We ran r²SCAN-D4//ωB97X-D3(BJ) on the gas-phase dissociation AlBr3(OMe2) → AlBr2(OMe2) + Br (remark: not checked against measurements) and found that its bond dissociation energy (BDE) at 0 K is 4.46 eV. We ran r²SCAN-D4//ωB97X-D3(BJ) on the gas-phase dissociation Ir(thd)(CO)2 → Ir(thd)(CO) + CO (thd: 2,2,6,6-tetramethyl-3,5-heptanedionato) (remark: not checked against measurements) and found that its bond dissociation energy (BDE) at 0 K is 3.22 eV. We ran ωB97M-V//ωB97X-D3(BJ) on the gas-phase dissociation GeMe2(NH2) → GeMe2 + NH2 (remark: not checked against measurements; a structure keeps a stray imaginary mode) and found that its bond dissociation energy (BDE) at 0 K is 2.47 eV. We ran CCSD(T)//ωB97X-D3(BJ) on the dissociation of SiHClBr into SiClBr and H in the gas phase (remark: not checked against measurements) and found that its bond dissociation energy (BDE) at 0 K is 2.00 eV.